Calculated properties

We ran r²SCAN+D3(BJ)-ATM on the (010) face of CuGe2P3 in #9 (5.7 Å thick) and found that its surface formation energy is 1.1 J m-2. When the (0001) face of tricopper germanide (Cu3Ge) in #194 (12.5 Å thick) is calculated with r²SCAN+rVV10, the surface formation energy is 1.3 J m-2. We ran r2SCAN meta-GGA on the (110) face of Ti3Nb2Ru5 in #123 (6.5 Å thick) and found that its surface formation energy is 2.5 J m-2. When the (110) face of FePtCu in #44 (8.6 Å thick) is calculated with MACE-MPA-0 (machine-learned potential), the surface formation energy is 1.5 J m-2. We ran PET-OMAD-S (machine-learned potential) on the (100) face of HfCuGe2 in #129 (7.5 Å thick) and found that its surface formation energy is 1.8 J m-2. We ran r2SCAN meta-GGA on the (010) surface of InSb2Se in P-1 (20.9 Å film) and found that its surface formation energy is 0.0 J m-2. We ran r2SCAN meta-GGA on the (110) face of LiScIrSb in #216 (11.3 Å thick) and found that its surface formation energy is 1.1 J m-2. When the (001) surface of SrCaAg in C2/m (14.5 Å film) is calculated with MS-PBEl (remark: doubtful: it includes the strain energy of another functional's geometry), the surface formation energy is 0.5 J m-2. When the (010) face of LaPtAuAl5 in #44 (10.9 Å thick) is calculated with TM (remark: doubtful: it includes the strain energy of another functional's geometry), the surface formation energy is 1.5 J m-2. When the (100) face of Cd5Se2Te3 in #44 (9.0 Å thick) is calculated with DFT (PBEsol), the surface formation energy is 0.3 J m-2. When the (001) surface of Mg4Sn3 in Immm (11.3 Å film) is calculated with vdW-DF2 (remark: doubtful: it includes the strain energy of another functional's geometry), the surface formation energy is 0.5 J m-2. When the (11-20) face of Sc2AuGa3 in #156 (4.3 Å thick) is calculated with r2SCAN meta-GGA, the surface formation energy is 1.4 J m-2. When the (010) face of SrPt2SnAs in #11 (6.7 Å thick) is calculated with PET-OMAD-S (machine-learned potential), the surface formation energy is 0.7 J m-2. We ran DFT (PBEsol) on the (100) face of Tb2Ni2Sn in #127 (3.6 Å thick) and found that its surface formation energy is 1.4 J m-2. When the (100) surface of Sr2MnO3F in P4/nmm (3.8 Å film) is calculated with DFT (PBEsol) (remark: not the ground state), the surface formation energy is 0.7 J m-2. When the (10-10) surface of FeCoSi in P-62m (10.1 Å film) is calculated with HSE06 hybrid DFT (remark: doubtful: it includes the strain energy of another functional's geometry), the surface formation energy is 2.4 J m-2. We ran vdW-DF2 on the (100) face of VMoN in #129 (7.2 Å thick) (remark: doubtful: it includes the strain energy of another functional's geometry) and found that its surface formation energy is 2.2 J m-2. When the (101) face of LaY5Al4 in #123 (10.5 Å thick) is calculated with optB88-vdW (remark: doubtful: it includes the strain energy of another functional's geometry), the surface formation energy is 1.3 J m-2. When the (110) face of K2CuO2 in #139 (10.9 Å thick) is calculated with r2SCAN meta-GGA, the surface formation energy is 0.2 J m-2. We ran PET-MAD-S 1.6 (machine-learned potential) on the (010) face of MgCd2STe2 in #8 (4.4 Å thick) and found that its surface formation energy is 0.3 J m-2. When the (100) face of Ag3Cu in #129 (4.3 Å thick) is calculated with r²SCAN+D3(BJ)-ATM, the surface formation energy is 1.4 J m-2. When the (110) face of CaZrIr2 in #123 (9.1 Å thick) is calculated with r2SCAN meta-GGA, the surface formation energy is 1.7 J m-2. When the (010) surface of IrCo5Al6 in Cmmm (6.1 Å film) is calculated with HSE06 hybrid DFT (remark: doubtful: it includes the strain energy of another functional's geometry), the surface formation energy is 2.6 J m-2. We ran DFT (PBEsol) on the (11-20) face of SrNiH6 in #166 (4.7 Å thick) and found that its surface formation energy is 0.6 J m-2.